Calculated properties

## Zr2PtAg (space group P4/mmm), constrained to the Zr2PtCu lattice
revPBE results
electronic density of states near the Fermi level (within about 0.2 eV): 0.940 states/eV per atom
⟨v_F⟩: 4.155 10⁵ m/s

## cubic double perovskite Sr2CrReO6
revTPSS results
remark: doubtful
electronic density of states near the Fermi level (within about 0.2 eV): 0.249 states/eV per atom
degree of spin polarisation around E_F: -100 %
largest atomic spin magnetic moment: 2.393 μ_B

## hcp Ag (space group P63/mmc), ε_biax = -2% in the (0001) plane
LDA (VWN) results
electronic density of states near the Fermi level (within about 0.2 eV): 0.286 states/eV per atom
⟨v_F⟩: 13.15 10⁵ m/s

## 1T-NiTe2 (space group P-3m1)
LDA results
electronic density of states near the Fermi level (within about 0.2 eV): 0.512 states/eV per atom
⟨v_F⟩: 6.484 10⁵ m/s